DFT results

compound; symmetry; system; theory; remark; result
alpha-quartz SiO2; P3221; F_O-As_Si pair, charge -1, spin 1/2, about C1 symmetry, nucleus: O with 1 Si at 1.58 Å and 1 As at 2.04 Å, 2.04 Å from the atom with the most spin; PBEsol on HSE06 geometries; this charge is never the stable one; "¹⁷O hyperfine coupling (Axx + Ayy + Azz)/3 -29.2 MHz; anisotropic ¹⁷O hyperfine coupling constant b (A∥ = a + 2b) -10.8 MHz; Voronoi spin population of the atom 0.075 electrons"
monoclinic HfO2; P21/c; As on Hf's site, charge -2, spin 1/2, about C1 symmetry, nucleus: O with 2 Hf at 1.96 to 1.97 Å, 2.6 Å from the atom with the most spin; HSE; this charge is never the stable one; "¹⁷O hyperfine coupling (Axx + Ayy + Azz)/3 -31.5 MHz; anisotropic ¹⁷O hyperfine coupling constant b (A∥ = a + 2b) -5.00 MHz; nuclear quadrupole coupling constant of ¹⁷O 0.97 MHz; EFG asymmetry parameter η 0.62; Voronoi spin population of the atom 0.042 electrons; s-projected spin magnetization within the atom's PAW sphere 0.004 electrons"